First-principles data

## Sr2La6Cu3TiO16 [#65]
r²SCAN shifted to the HSE06 gap results
static refractive index n(0): 2.11
ε∞: 4.44
RI at 589 nm: 2.17
long-wavelength refractive-index anisotropy: 0.131
birefringence at 589 nm: 0.183
reciprocal dispersive power: 21

## Nd3WO6(BO3) [#173]
r²SCAN shifted to the HSE06 gap results
static refractive index n(0): 2.02
ε∞: 4.06
RI at 589 nm: 2.06
long-wavelength refractive-index anisotropy: 0.032
birefringence at 589 nm: 0.038
reciprocal dispersive power: 36

## PbGe(BO3)2 [#148]
r²SCAN shifted to the HSE06 gap results
static refractive index n(0): 1.90
ε∞: 3.62
RI at 589 nm: 1.94
long-wavelength refractive-index anisotropy: 0.052
birefringence at 589 nm: 0.056
reciprocal dispersive power: 40

## Cs2Mn3Br8 [#12]
r²SCAN+U+rVV10 shifted to the HSE06 gap results
static refractive index n(0): 1.78
ε∞: 3.15
RI at 589 nm: 1.81
long-wavelength refractive-index anisotropy: 0.006
birefringence at 589 nm: 0.005
reciprocal dispersive power: 31

## Na2PbZnF8 [#65]
r²SCAN shifted to the HSE06 gap results
static refractive index n(0): 1.47
ε∞: 2.17
RI at 589 nm: 1.49
long-wavelength refractive-index anisotropy: 0.059
birefringence at 589 nm: 0.065
reciprocal dispersive power: 46

## C6H6MnO6S [#62]
r²SCAN+rVV10 shifted to the HSE06 gap results
static refractive index n(0): 1.78
ε∞: 3.16
RI at 589 nm: 1.85
long-wavelength refractive-index anisotropy: 0.381
birefringence at 589 nm: 0.469
reciprocal dispersive power: 11

## Au3AsS3 [#161]
r²SCAN shifted to the HSE06 gap results
static refractive index n(0): 2.90
ε∞: 8.39
RI at 589 nm: 3.22
long-wavelength refractive-index anisotropy: 0.029
birefringence at 589 nm: 0.069
E_onset (direct absorption, α = 1/μm): 2.68 eV

## Cs2Ni2PaS4 [C2/m]
r²SCAN shifted to the HSE06 gap results
static refractive index n(0): 3.20
ε∞: 10.2
RI at 589 nm: 2.92
long-wavelength refractive-index anisotropy: 1.103
birefringence at 589 nm: 0.806
E_onset (direct absorption, α = 1/μm): 0.90 eV

## Fr2SeBr4Cl2 [#139]
r²SCAN+rVV10 shifted to the HSE06 gap results
static refractive index n(0): 2.20
ε∞: 4.85
RI at 589 nm: 2.41
long-wavelength refractive-index anisotropy: 0.188
birefringence at 589 nm: 0.314
reciprocal dispersive power: 6.3

## C10H10N4PtS4 [P-1]
r²SCAN+rVV10 shifted to the HSE06 gap results
static refractive index n(0): 2.36
ε∞: 5.57
RI at 589 nm: 1.97
long-wavelength refractive-index anisotropy: 0.534
birefringence at 589 nm: 1.683
E_onset (direct absorption, α = 1/μm): 0.91 eV

## CsRb3Br4 [Pm-3m]
r²SCAN+rVV10 shifted to the HSE06 gap results
static refractive index n(0): 1.60
ε∞: 2.57
RI at 589 nm: 1.63
reciprocal dispersive power: 38
E_onset (direct absorption, α = 1/μm): 5.46 eV
calculated E_onset − Eg: 0.06 eV

## Fe2Nb2O7 [C2/m]
r²SCAN+U shifted to the HSE06 gap results
static refractive index n(0): 2.06
ε∞: 4.26
RI at 589 nm: 2.14
long-wavelength refractive-index anisotropy: 0.077
birefringence at 589 nm: 0.101
E_onset (direct absorption, α = 1/μm): 2.63 eV

## Fr4US5 [#79]
r²SCAN shifted to the HSE06 gap + SOC results
static refractive index n(0): 2.11
ε∞: 4.44
RI at 589 nm: 2.37
long-wavelength refractive-index anisotropy: 0.124
birefringence at 589 nm: 0.224
E_onset (direct absorption, α = 1/μm): 2.09 eV

## C14H15BrN2O4 [#4]
r²SCAN+rVV10 shifted to the HSE06 gap results
static refractive index n(0): 1.69
ε∞: 2.85
RI at 589 nm: 1.72
long-wavelength refractive-index anisotropy: 0.147
birefringence at 589 nm: 0.163
reciprocal dispersive power: 32

## RbFeIrO6 [C2]
r²SCAN+U shifted to the HSE06 gap results
static refractive index n(0): 2.50
ε∞: 6.27
RI at 589 nm: 2.73
long-wavelength refractive-index anisotropy: 0.588
birefringence at 589 nm: 1.060
E_onset (direct absorption, α = 1/μm): 1.73 eV

## LaCrTe3 [#62]
r²SCAN+rVV10 shifted to the HSE06 gap results
static refractive index n(0): 4.30
ε∞: 18.5
RI at 589 nm: 3.67
long-wavelength refractive-index anisotropy: 0.443
birefringence at 589 nm: 0.231
E_onset (direct absorption, α = 1/μm): 0.39 eV